With r2SCAN, we obtain for LiZrNiIn [P4/nmm] a volume of 17 Å³/atom.

Calculations on TaSi2 [C2/m] (-2% uniaxial strain along [001]) with LDA yield a density of states within about 0.2 eV of the Fermi level of 0.569 states/eV per atom.

With r2SCAN, we obtain for CdHg3Zn3S7 [R3m, #160] an onset of strong absorption (10 per μm) of 2.538 eV, a reflectance at 589 nm of 22.01 %, a refractive index at 589 nm of 2.723, an extinction coefficient at 589 nm of 0.325, a refractive index at 193 nm of 2.358 and an extinction coefficient at 193 nm of 1.928.

With LDA, we obtain for Li3AgLu4S8 [P-3m1, #164] a hole mass (harmonic mean over directions) of 0.346 m_e.